{"compound": "ZrNbSi", "space_group": "Pnma", "method": "PET-OMAD-S (machine-learned potential)", "polycrystalline shear modulus in the Voigt-Reuss-Hill approximation [GPa]": 75.49, "aggregate Young's modulus Y (VRH) [GPa]": 192.3, "polycrystalline Poisson's ratio ν (Hill average)": 0.274, "longitudinal wave speed c_L in a polycrystal [km/s]": 6.028, "aggregate shear-wave velocity V_S [km/s]": 3.365, "Debye temperature Θ_D from the average sound velocity [K]": 428.7}
{"compound": "ZrPd2Al5", "space_group": "I4/mmm", "method": "EAM (force field)", "remark": "doubtful: it relaxed to a cell whose proportions differ from the given one's by over 8%", "polycrystalline shear modulus in the Voigt-Reuss-Hill approximation [GPa]": 24.10, "aggregate Young's modulus Y (VRH) [GPa]": 66.60, "elastic stiffness coefficient c11 [GPa]": 125.9, "elastic stiffness coefficient c12 [GPa]": 94.19, "elastic stiffness coefficient c13 [GPa]": 81.14, "elastic stiffness coefficient c33 [GPa]": 98.42}
{"compound": "Th4N2Bi2SO", "space_group": "C222", "method": "MACE-MPA-0 (machine-learned potential)", "polycrystalline shear modulus in the Voigt-Reuss-Hill approximation [GPa]": 22.63, "aggregate Young's modulus Y (VRH) [GPa]": 61.40, "max. Γ phonon freq. (computed cell) [cm^-1]": 452.4, "mixing enthalpy with respect to I-4m2 Th2NBiO and I-4m2 Th2NBiS [meV/atom]": -25.14, "polycrystalline Poisson's ratio ν (Hill average)": 0.357, "longitudinal wave speed c_L in a polycrystal [km/s]": 3.153}
{"compound": "Ca2BiS", "space_group": "R-3m", "method": "PET-OMat-S (machine-learned potential)", "polycrystalline shear modulus in the Voigt-Reuss-Hill approximation [GPa]": 22.87, "aggregate Young's modulus Y (VRH) [GPa]": 58.16, "elastic stiffness coefficient c11 [GPa]": 65.66, "elastic stiffness coefficient c12 [GPa]": 29.14, "elastic stiffness coefficient c13 [GPa]": 25.57, "elastic stiffness coefficient c33 [GPa]": 93.70}
{"compound": "Fe3GaAl2", "space_group": "P4/mmm", "method": "PET-OMat-S (machine-learned potential)", "polycrystalline shear modulus in the Voigt-Reuss-Hill approximation [GPa]": 71.25, "aggregate Young's modulus Y (VRH) [GPa]": 187.0, "elastic stiffness coefficient c11 [GPa]": 209.1, "elastic stiffness coefficient c12 [GPa]": 143.6, "elastic stiffness coefficient c13 [GPa]": 145.1, "elastic stiffness coefficient c33 [GPa]": 210.5}
{"compound": "Pd5Te", "space_group": "C2/m", "method": "DFT-PBEsol", "polycrystalline shear modulus in the Voigt-Reuss-Hill approximation [GPa]": 33.37, "aggregate Young's modulus Y (VRH) [GPa]": 94.22, "polycrystalline Poisson's ratio ν (Hill average)": 0.412, "longitudinal wave speed c_L in a polycrystal [km/s]": 4.350, "aggregate shear-wave velocity V_S [km/s]": 1.686, "Debye temperature Θ_D from the average sound velocity [K]": 228.0}
{"compound": "BeHg2Te3", "space_group": "P3m1", "method": "DFT-PBEsol", "polycrystalline shear modulus in the Voigt-Reuss-Hill approximation [GPa]": 16.74, "aggregate Young's modulus Y (VRH) [GPa]": 44.74, "elastic stiffness coefficient c11 [GPa]": 64.86, "elastic stiffness coefficient c12 [GPa]": 31.37, "elastic stiffness coefficient c13 [GPa]": 32.74}
{"compound": "Hf3P", "space_group": "I-4", "method": "PET-OMat-S (machine-learned potential)", "polycrystalline shear modulus in the Voigt-Reuss-Hill approximation [GPa]": 72.57, "aggregate Young's modulus Y (VRH) [GPa]": 184.9, "elastic stiffness coefficient c11 [GPa]": 228.7, "elastic stiffness coefficient c12 [GPa]": 93.88, "elastic stiffness coefficient c13 [GPa]": 81.86, "elastic stiffness coefficient c33 [GPa]": 252.6}
{"compound": "Cu2ZrSSeTe", "space_group": "C2/m", "method": "PET-OMAD-S+D3(BJ) (machine-learned potential)", "polycrystalline shear modulus in the Voigt-Reuss-Hill approximation [GPa]": 22.20, "aggregate Young's modulus Y (VRH) [GPa]": 58.17, "polycrystalline Poisson's ratio ν (Hill average)": 0.310, "longitudinal wave speed c_L in a polycrystal [km/s]": 3.622, "aggregate shear-wave velocity V_S [km/s]": 1.901, "Debye temperature Θ_D from the average sound velocity [K]": 231.0}
{"compound": "Co2NiCu2", "space_group": "I4mm", "method": "EAM (force field)", "polycrystalline shear modulus in the Voigt-Reuss-Hill approximation [GPa]": 67.24, "aggregate Young's modulus Y (VRH) [GPa]": 175.9, "elastic stiffness coefficient c11 [GPa]": 273.0, "elastic stiffness coefficient c12 [GPa]": 64.16, "elastic stiffness coefficient c13 [GPa]": 126.7, "elastic stiffness coefficient c33 [GPa]": 197.0}
{"compound": "Co2Ga2Ge", "space_group": "P-3m1", "method": "MACE-MPA-0 (machine-learned potential)", "polycrystalline shear modulus in the Voigt-Reuss-Hill approximation [GPa]": 65.42, "aggregate Young's modulus Y (VRH) [GPa]": 169.2, "elastic stiffness coefficient c11 [GPa]": 216.2, "elastic stiffness coefficient c12 [GPa]": 97.85, "elastic stiffness coefficient c13 [GPa]": 88.15, "elastic stiffness coefficient c33 [GPa]": 249.7}
{"compound": "Co8PdPtNi4", "space_group": "Pm", "method": "EAM (force field)", "polycrystalline shear modulus in the Voigt-Reuss-Hill approximation [GPa]": 62.27, "aggregate Young's modulus Y (VRH) [GPa]": 167.4, "max. Γ phonon freq. (computed cell) [cm^-1]": 307.9, "mixing enthalpy with respect to R3m Co4PtNi2 and R3m Co4PdNi2 [meV/atom]": 7.928, "polycrystalline Poisson's ratio ν (Hill average)": 0.344, "longitudinal wave speed c_L in a polycrystal [km/s]": 5.068}
{"compound": "Hf2As", "space_group": "P-62m", "method": "PET-OMAD-S (machine-learned potential)", "polycrystalline shear modulus in the Voigt-Reuss-Hill approximation [GPa]": 57.78, "aggregate Young's modulus Y (VRH) [GPa]": 151.0, "elastic stiffness coefficient c11 [GPa]": 198.0, "elastic stiffness coefficient c12 [GPa]": 93.92, "elastic stiffness coefficient c13 [GPa]": 103.7, "elastic stiffness coefficient c33 [GPa]": 174.4}
{"compound": "ZnAl2SiAs4", "space_group": "I-42m", "method": "SevenNet-0+D3(BJ) (machine-learned potential)", "polycrystalline shear modulus in the Voigt-Reuss-Hill approximation [GPa]": 26.25, "aggregate Young's modulus Y (VRH) [GPa]": 69.98, "elastic stiffness coefficient c11 [GPa]": 93.99, "elastic stiffness coefficient c12 [GPa]": 58.99, "elastic stiffness coefficient c13 [GPa]": 57.51, "elastic stiffness coefficient c33 [GPa]": 91.70}
{"compound": "ordered Cs0.5Rb0.5KPtTe2", "space_group": "C2", "method": "DFT-r2SCAN", "polycrystalline shear modulus in the Voigt-Reuss-Hill approximation [GPa]": 8.99, "aggregate Young's modulus Y (VRH) [GPa]": 24.01, "mixing enthalpy with respect to Imm2 RbKPtTe2 and Imm2 CsKPtTe2 [meV/atom]": 0.998, "polycrystalline Poisson's ratio ν (Hill average)": 0.336, "longitudinal wave speed c_L in a polycrystal [km/s]": 2.535, "aggregate shear-wave velocity V_S [km/s]": 1.261}
{"compound": "Y2S2Te", "space_group": "Immm", "method": "DFT-PBEsol", "polycrystalline shear modulus in the Voigt-Reuss-Hill approximation [GPa]": 23.25, "aggregate Young's modulus Y (VRH) [GPa]": 60.36, "polycrystalline Poisson's ratio ν (Hill average)": 0.298, "longitudinal wave speed c_L in a polycrystal [km/s]": 4.381, "aggregate shear-wave velocity V_S [km/s]": 2.350, "Debye temperature Θ_D from the average sound velocity [K]": 253.9}
{"compound": "Fe4CoAl", "space_group": "P4/mmm", "method": "EAM (force field)", "remark": "doubtful: it relaxed to a cell whose proportions differ from the given one's by over 8%", "polycrystalline shear modulus in the Voigt-Reuss-Hill approximation [GPa]": 66.90, "aggregate Young's modulus Y (VRH) [GPa]": 175.5, "elastic stiffness coefficient c11 [GPa]": 216.0, "elastic stiffness coefficient c12 [GPa]": 139.6, "elastic stiffness coefficient c13 [GPa]": 129.8, "elastic stiffness coefficient c33 [GPa]": 177.3}
{"compound": "LiTaCoAl", "space_group": "F-43m", "method": "DFT-HSE06", "polycrystalline shear modulus in the Voigt-Reuss-Hill approximation [GPa]": 117.7, "aggregate Young's modulus Y (VRH) [GPa]": 287.1, "elastic stiffness coefficient c11 [GPa]": 301.1, "elastic stiffness coefficient c12 [GPa]": 105.6, "elastic stiffness coefficient c44 [GPa]": 133.2, "polycrystalline Poisson's ratio ν (Hill average)": 0.220}
{"compound": "SrCaYAgSe4", "space_group": "P2/m", "method": "PET-OMAD-S (machine-learned potential)", "polycrystalline shear modulus in the Voigt-Reuss-Hill approximation [GPa]": 25.49, "aggregate Young's modulus Y (VRH) [GPa]": 66.15, "max. Γ phonon freq. (computed cell) [cm^-1]": 223.5, "mixing enthalpy with respect to P2/m Ca2YAgSe4 and P2/m Sr2YAgSe4 [meV/atom]": -7.915, "polycrystalline Poisson's ratio ν (Hill average)": 0.298, "longitudinal wave speed c_L in a polycrystal [km/s]": 4.104}
{"compound": "Co2AgAl", "space_group": "P3m1", "method": "EAM (force field)", "polycrystalline shear modulus in the Voigt-Reuss-Hill approximation [GPa]": 45.35, "aggregate Young's modulus Y (VRH) [GPa]": 121.9, "elastic stiffness coefficient c11 [GPa]": 197.5, "elastic stiffness coefficient c12 [GPa]": 110.6, "elastic stiffness coefficient c13 [GPa]": 88.87, "elastic stiffness coefficient c33 [GPa]": 201.5}
{"compound": "MgSc2Hf", "space_group": "R-3m", "method": "SevenNet-0 (machine-learned potential)", "polycrystalline shear modulus in the Voigt-Reuss-Hill approximation [GPa]": 13.78, "aggregate Young's modulus Y (VRH) [GPa]": 38.09, "elastic stiffness coefficient c11 [GPa]": 64.28, "elastic stiffness coefficient c12 [GPa]": 40.10, "elastic stiffness coefficient c13 [GPa]": 48.89, "elastic stiffness coefficient c33 [GPa]": 98.07}
{"compound": "Sc4TaPN4", "space_group": "Immm", "method": "MACE-MPA-0 (machine-learned potential)", "polycrystalline shear modulus in the Voigt-Reuss-Hill approximation [GPa]": 130.5, "aggregate Young's modulus Y (VRH) [GPa]": 317.0, "max. Γ phonon freq. (computed cell) [cm^-1]": 524.0, "mixing enthalpy with respect to Immm Sc4TaN5 and Immm Sc4TaP5 [meV/atom]": 145.3, "polycrystalline Poisson's ratio ν (Hill average)": 0.215, "longitudinal wave speed c_L in a polycrystal [km/s]": 7.744}
{"compound": "ordered CoSeBr0.75Cl0.25", "space_group": "P1", "method": "r2SCAN+rVV10", "polycrystalline shear modulus in the Voigt-Reuss-Hill approximation [GPa]": 21.10, "aggregate Young's modulus Y (VRH) [GPa]": 53.29, "mixing enthalpy with respect to C2/m CoSeBr and C2/m CoSeCl [meV/atom]": 1.951, "polycrystalline Poisson's ratio ν (Hill average)": 0.263}
{"compound": "Ge9C", "space_group": "R3m", "method": "PET-OMAD-S (machine-learned potential)", "polycrystalline shear modulus in the Voigt-Reuss-Hill approximation [GPa]": 40.77, "aggregate Young's modulus Y (VRH) [GPa]": 103.1, "elastic stiffness coefficient c11 [GPa]": 127.0, "elastic stiffness coefficient c12 [GPa]": 45.76, "elastic stiffness coefficient c13 [GPa]": 40.04, "elastic stiffness coefficient c33 [GPa]": 152.4}